{"compound": "clean (110) surface of tungsten", "system": "reaction Hf(NMe2)4 → Hf(NMe2)3* + NMe2* (Hf(NMe2)4 = tetrakis(dimethylamido)hafnium) at a full inhibitor layer of butyltrihydroxysilane (bound by Si(nBu)(OH)3 → SiC4H11O3* + ½ H2; 5.4 per nm²), 1.48 nm² surface unit cell, gas-phase pressure of 10 Pa", "method": "transition-state theory on r2SCAN+rVV10", "remark": "not checked against measurements; a surface atom is drawn up, over an unknown barrier; from a constrained structure, not a true saddle; its electronic state is in doubt; the final products' energy is unknown; with estimated vibrations", "common logarithm of the net per-site reaction rate in s⁻¹ at 150 °C, competition from other reactions ignored": -153.0, "common logarithm of the net per-site reaction rate in s⁻¹ at 250 °C, competition from other reactions ignored": -125.1, "common logarithm of the net per-site reaction rate in s⁻¹ at 350 °C, competition from other reactions ignored": -106.1}
{"compound": "a-HfO₂ (6.7 OH/nm²)", "system": "reaction GaCl3 → GaCl2* + Cl* at a full inhibitor layer of aniline (bound by aniline + OH* → C6H6N* + H2O; 4.2 per nm²), less one molecule per cell,, 1.19 nm² surface unit cell, gas-phase pressure of 10 Pa", "method": "transition-state theory on ωB97M-V//r2SCAN+rVV10", "remark": "not checked against measurements; in the adsorbed product the ligand only bridges to the surface; one patch of a glass that a learned potential made; the product can fall back, so it assumes a further step that takes 1 s; with estimated vibrations", "common logarithm of the net per-site reaction rate in s⁻¹ at 150 °C, competition from other reactions ignored": -3.6, "common logarithm of the net per-site reaction rate in s⁻¹ at 250 °C, competition from other reactions ignored": -5.2, "common logarithm of the net per-site reaction rate in s⁻¹ at 350 °C, competition from other reactions ignored": -6.5}
{"compound": "clean TiN(100)", "system": "reaction MoO2Cl2 → MoO2Cl* + Cl* at a full inhibitor layer of butanoic acid (bound by nPrCOOH → C4H7O2* + ½ H2; 5.6 per nm²), 1.78 nm² surface unit cell, gas-phase pressure of 10 Pa", "method": "transition-state theory on r2SCAN+rVV10", "remark": "not checked against measurements; from a constrained structure, not a true saddle; its electronic state is in doubt; the adsorbed precursor is ionized, so this holds only at about one per cell; the final products' energy is unknown; with estimated vibrations", "common logarithm of the net per-site reaction rate in s⁻¹ at 250 °C, competition from other reactions ignored": -25.6, "common logarithm of the net per-site reaction rate in s⁻¹ at 400 °C, competition from other reactions ignored": -20.4, "common logarithm of the net per-site reaction rate in s⁻¹ at 550 °C, competition from other reactions ignored": -17.0}
{"compound": "clean (110) surface of molybdenum", "system": "reaction [C2H5S]* + Mo(CO)6 → [C2H5S]Mo(CO)5* + CO at a full inhibitor layer of diethyl sulfide (bound by Et2S → C2H5S* + C2H5*; 2.6 per nm²), 1.54 nm² surface unit cell, gas-phase pressure of 10 Pa", "method": "transition-state theory on r2SCAN+rVV10", "remark": "not checked against measurements; from a constrained structure, not a true saddle; with estimated vibrations", "common logarithm of the net per-site reaction rate in s⁻¹ at 150 °C, competition from other reactions ignored": -9.6, "common logarithm of the net per-site reaction rate in s⁻¹ at 250 °C, competition from other reactions ignored": -7.3, "common logarithm of the net per-site reaction rate in s⁻¹ at 350 °C, competition from other reactions ignored": -6.0}
{"compound": "amorphous SiO2 with 4.1 OH per nm²", "system": "reaction O-[C10H23Si]* + HfCl4 → O-HfCl3* + [C10H23Si]Cl at a full inhibitor layer of (dimethylamino)dimethyl(octyl)silane (bound by SiMe2(nOct)(NMe2) + H* → SiC10H23* + C2H7N; 2.8 per nm²), less one molecule per cell,, 1.45 nm² cell, gas at 10 Pa", "method": "transition-state theory on r2SCAN+rVV10", "remark": "not checked against measurements; an unconfirmed saddle; one patch of a glass that a learned potential made; the reference layer relaxed to a lower form; the separated products may be too high; the slab has a lower form; with estimated vibrations", "common logarithm of the net per-site reaction rate in s⁻¹ at 150 °C, competition from other reactions ignored": -14.7, "common logarithm of the net per-site reaction rate in s⁻¹ at 250 °C, competition from other reactions ignored": -12.0, "common logarithm of the net per-site reaction rate in s⁻¹ at 350 °C, competition from other reactions ignored": -10.1}
{"compound": "a-Si₃N₄ with 4.3 NH₂/nm² and 4.3 NH/nm²", "system": "reaction N-H* + HfCp(NMe2)3 → N-Hf(NMe2)3* + CpH (HfCp(NMe2)3 = (cyclopentadienyl)tris(dimethylamido)hafnium), 1.16 nm² surface unit cell, gas-phase pressure of 10 Pa", "method": "transition-state theory on optB88-vdW//r2SCAN+rVV10", "remark": "r2SCAN+rVV10 missed its lab check on sticking probabilities; a lower, reacted state exists; crowded by its periodic images; its edge-sharing tetrahedra may be unusually reactive; one patch of a glass that a learned potential made; the slab has a lower form; with estimated vibrations", "common logarithm of the net per-site reaction rate in s⁻¹ at 150 °C, competition from other reactions ignored": -3.9, "common logarithm of the net per-site reaction rate in s⁻¹ at 250 °C, competition from other reactions ignored": -3.9, "common logarithm of the net per-site reaction rate in s⁻¹ at 350 °C, competition from other reactions ignored": -4.0, "common logarithm of the net per-site reaction rate in s⁻¹ at 450 °C, competition from other reactions ignored": -4.0}
{"compound": "(2×2) oxygen-covered Ru(0001) surface (¼ ML in threefold hcp sites)", "system": "reaction Ru(tmm)(CO)3 → C7H5O3Ru* + H* (by C-H scission, on the surface's metal atoms; Ru(tmm)(CO)3 = tricarbonyl(trimethylenemethane)ruthenium) at a full inhibitor layer of (dimethylamino)trimethylsilane (bound by SiMe3(NMe2) → SiC3H9* + C2H6N*; 1.1 per nm²), 1.76 nm² surface unit cell, gas-phase pressure of 10 Pa", "method": "transition-state theory on rev-vdW-DF2//r2SCAN+rVV10", "remark": "not checked against measurements; assumes that the H is carried off; no path to this product was searched; the inhibitors move aside, over an unknown barrier; with estimated vibrations", "common logarithm of the net per-site reaction rate in s⁻¹ at 150 °C, competition from other reactions ignored": 4.2, "common logarithm of the net per-site reaction rate in s⁻¹ at 250 °C, competition from other reactions ignored": 4.2, "common logarithm of the net per-site reaction rate in s⁻¹ at 350 °C, competition from other reactions ignored": 4.1}
{"compound": "amorphous Al₂O₃ with 7.2 × 10¹⁴ F atoms/cm²", "system": "reaction F* + MoCl5 → Cl* + MoFCl4, 1.11 nm² surface unit cell, gas-phase pressure of 10 Pa", "method": "transition-state theory on rev-vdW-DF2//r2SCAN+rVV10", "remark": "this method missed its lab check on sticking probabilities; includes a rearrangement of the surface; one patch of a glass that a learned potential made; other bonds change too; the adsorbed molecule has a nearly broken bond; the product can fall back, so it assumes a further step that takes 1 s; the slab has a lower form; with estimated vibrations", "common logarithm of the net per-site reaction rate in s⁻¹ at 150 °C, competition from other reactions ignored": -0.9, "common logarithm of the net per-site reaction rate in s⁻¹ at 250 °C, competition from other reactions ignored": -1.9, "common logarithm of the net per-site reaction rate in s⁻¹ at 350 °C, competition from other reactions ignored": -3.7, "common logarithm of the net per-site reaction rate in s⁻¹ at 450 °C, competition from other reactions ignored": -4.4}
{"compound": "clean (111) surface of copper", "system": "reaction [C3H7O]* + Hf(NMe2)4 → NMe2* + [C3H7O]Hf(NMe2)3 (Hf(NMe2)4 = tetrakis(dimethylamido)hafnium) at a full inhibitor layer of isopropanol (bound by iPrOH → C3H7O* + ½ H2; 3.4 per nm²), 1.48 nm² surface unit cell, gas-phase pressure of 10 Pa", "method": "transition-state theory on optB88-vdW//r2SCAN+rVV10", "remark": "not checked against measurements; from a constrained structure, not a true saddle; with estimated vibrations", "common logarithm of the net per-site reaction rate in s⁻¹ at 150 °C, competition from other reactions ignored": -6.0, "common logarithm of the net per-site reaction rate in s⁻¹ at 250 °C, competition from other reactions ignored": -5.9, "common logarithm of the net per-site reaction rate in s⁻¹ at 350 °C, competition from other reactions ignored": -5.8}
{"compound": "clean TiC(100)", "system": "reaction Hf(NMe2)4 → C8H23HfN4* + H* (by C-H scission; Hf(NMe2)4 = tetrakis(dimethylamido)hafnium), 1.21 nm² surface unit cell, gas-phase pressure of 10 Pa", "method": "transition-state theory on rev-vdW-DF2//r2SCAN+rVV10", "remark": "this method missed its lab check on sticking probabilities; the product can fall back, so it assumes a further step that takes 1 s", "common logarithm of the net per-site reaction rate in s⁻¹ at 150 °C, competition from other reactions ignored": -6.2, "common logarithm of the net per-site reaction rate in s⁻¹ at 250 °C, competition from other reactions ignored": -4.8, "common logarithm of the net per-site reaction rate in s⁻¹ at 350 °C, competition from other reactions ignored": -5.8, "common logarithm of the net per-site reaction rate in s⁻¹ at 450 °C, competition from other reactions ignored": -7.5}
{"compound": "hexagonal-phase La₂O₃(0001) hydroxylated to 10.0 OH groups/nm²", "system": "reaction MoO2Cl2 → MoO2Cl* + Cl* at a full inhibitor layer of butanethiol (bound by BuSH + OH* → C4H9S* + H2O; 5.8 per nm²), less one molecule per cell,, 1.20 nm² surface unit cell, gas-phase pressure of 10 Pa", "method": "transition-state theory on optB88-vdW//r2SCAN+rVV10", "remark": "not checked against measurements; from a constrained structure, not a true saddle; in the adsorbed product the ligand only bridges to the surface; the product can fall back, so it assumes a further step that takes 1 s; the slab has a lower form; the surface has many forms, and lower ones may exist; the top may be a constrained point on the way into the layer; the top of the way in, as none of the reaction's own was located; with estimated vibrations", "common logarithm of the net per-site reaction rate in s⁻¹ at 250 °C, competition from other reactions ignored": -7.1, "common logarithm of the net per-site reaction rate in s⁻¹ at 400 °C, competition from other reactions ignored": -8.8, "common logarithm of the net per-site reaction rate in s⁻¹ at 550 °C, competition from other reactions ignored": -9.8}
{"compound": "amorphous MoO3 with 4.1 OH per nm² (a model of molybdenum's native oxide), carrying the product of O-H* + MoO2(acac)2 → O-MoO2(acac)* + Hacac", "system": "reaction MoO2(acac)* + H2 → MoHO(OH)(acac)*, 1.46 nm² cell, gas at 10 Pa", "method": "transition-state theory on r2SCAN+rVV10", "remark": "not checked against measurements; a structure isn't fully relaxed; one patch of a glass that a learned potential made; the precursor's own reaction is doubtful; the product can fall back, so it assumes a further step that takes 1 s; with estimated vibrations", "common logarithm of the net per-site reaction rate in s⁻¹ at 150 °C, competition from other reactions ignored": -18.0, "common logarithm of the net per-site reaction rate in s⁻¹ at 250 °C, competition from other reactions ignored": -16.5, "common logarithm of the net per-site reaction rate in s⁻¹ at 350 °C, competition from other reactions ignored": -15.4, "common logarithm of the net per-site reaction rate in s⁻¹ at 450 °C, competition from other reactions ignored": -14.7}
{"compound": "a-TiO₂ (4.1 OH/nm²)", "system": "reaction O-H* + HfCl4 → O-HfCl3* + HCl at a full inhibitor layer of trimethoxy(propyl)silane (bound by Si(nPr)(OMe)3 + H* → SiC5H13O2* + CH4O; 2.0 per nm²), 1.46 nm² surface unit cell, gas-phase pressure of 10 Pa", "method": "transition-state theory on rev-vdW-DF2//r2SCAN+rVV10", "remark": "not checked against measurements; from a constrained structure, not a true saddle; one patch of a glass that a learned potential made; the rate leaves out the wait in a deeper state, so may be far too fast; the top may be a constrained point on the way into the layer; with estimated vibrations", "common logarithm of the net per-site reaction rate in s⁻¹ at 150 °C, competition from other reactions ignored": 1.9, "common logarithm of the net per-site reaction rate in s⁻¹ at 250 °C, competition from other reactions ignored": 2.2, "common logarithm of the net per-site reaction rate in s⁻¹ at 350 °C, competition from other reactions ignored": 1.8}
{"compound": "clean (111) surface of platinum", "system": "reaction Ru(tmm)(CO)3 → C7H5O3Ru* + H* (by C-H scission; Ru(tmm)(CO)3 = tricarbonyl(trimethylenemethane)ruthenium) at a full inhibitor layer of butylphosphonic acid (bound by BuPO3H2 → PC4H10O3* + ½ H2; 4.8 per nm²), 1.67 nm² surface unit cell, gas-phase pressure of 10 Pa", "method": "transition-state theory on optB88-vdW//r2SCAN+rVV10", "remark": "not checked against measurements; from a constrained structure, not a true saddle; the final products' energy is unknown; with estimated vibrations", "common logarithm of the net per-site reaction rate in s⁻¹ at 150 °C, competition from other reactions ignored": -65.7, "common logarithm of the net per-site reaction rate in s⁻¹ at 250 °C, competition from other reactions ignored": -53.5, "common logarithm of the net per-site reaction rate in s⁻¹ at 350 °C, competition from other reactions ignored": -45.2}